Computed values

DFT (r2SCAN) gives spinel Al2CdS4 a lattice thermal conductivity along the most conductive direction at room temperature (BTE, r2SCAN) of 7.33 W/m·K.
DFT (r2SCAN) gives corundum-type In2O3 a lattice thermal conductivity along the most conductive direction at room temperature (BTE, r2SCAN) of 16.08 W/m·K and a r2SCAN gain in phonon thermal conductivity at room temperature with all elements monoisotopic of 0.1 %.
r²SCAN+rVV10 gives BiK3As6Se12 (space group P-3, no. 147) a lattice thermal conductivity along the most conductive direction at room temperature (BTE, r2SCAN) of 0.60 W/m·K.
DFT (r2SCAN) predicts that ZnHoCsTe3 (space group Cmcm, no. 63) has a lattice thermal conductivity along the most conductive direction at room temperature (BTE, r2SCAN) of 1.48 W/m·K.
DFT (r2SCAN) gives ordered Hg0.2Cd0.8S (space group R3m, no. 160) a lattice thermal conductivity along the most conductive direction at room temperature (BTE, r2SCAN) of 3.17 W/m·K.
DFT (r2SCAN) predicts that BaGeTeO6 (space group P312, no. 149) has a lattice thermal conductivity along the most conductive direction at room temperature (BTE, r2SCAN) of 10.10 W/m·K.
DFT (r2SCAN) gives Ti3Na2O7 (space group P21/m, no. 11) a lattice thermal conductivity along the most conductive direction at room temperature (BTE, r2SCAN) of 2.84 W/m·K.
r²SCAN+rVV10 predicts that Pd3Ta2Se8 (space group Pbam, no. 55) has a lattice thermal conductivity along the most conductive direction at room temperature (BTE, r2SCAN) of 20.66 W/m·K.
DFT (r2SCAN) gives Al2Zn2S5 (space group C2, no. 5) (temperature: 300, grain: 20) a lattice thermal conductivity along the most conductive direction at room temperature (BTE, r2SCAN) of 10.43 W/m·K, an average lattice thermal conductivity κ_L at room temperature without isotope scattering (Boltzmann transport equation, r2SCAN) of 9.18 W/m·K, a 4-phonon to total scattering rate ratio for heat-carrying modes (phonon BTE, r2SCAN, 300 K) of 6.2 %, a Λ_50 at room temperature (phonon BTE, r2SCAN) of 216.0 nm, a BTE-calculated LTC along the a axis at room temperature using r2SCAN of 10.40 W/m·K and a lattice thermal conductivity along the b axis at room temperature (BTE, r2SCAN) of 8.40 W/m·K.
DFT (r2SCAN) gives Ba3SbBO3 (space group P63/mmc, no. 194) a lattice thermal conductivity along the most conductive direction at room temperature (BTE, r2SCAN) of 1.91 W/m·K.
r²SCAN+rVV10 gives InBiS3 (space group Pnma, no. 62) (temperature: 300) a lattice thermal conductivity along the most conductive direction at room temperature (BTE, r2SCAN) of 2.50 W/m·K, an average lattice thermal conductivity κ_L at room temperature without isotope scattering (Boltzmann transport equation, r2SCAN) of 1.53 W/m·K, a 4-phonon to total scattering rate ratio for heat-carrying modes (phonon BTE, r2SCAN, 300 K) of 7.4 %, a Λ_50 at room temperature (phonon BTE, r2SCAN) of 19.7 nm, a BTE-calculated LTC along the a axis at room temperature using r2SCAN of 1.15 W/m·K and a lattice thermal conductivity along the b axis at room temperature (BTE, r2SCAN) of 2.50 W/m·K.
DFT (r2SCAN) gives In2GeSe (space group I-42d, no. 122) a lattice thermal conductivity along the most conductive direction at room temperature (BTE, r2SCAN) of 6.16 W/m·K.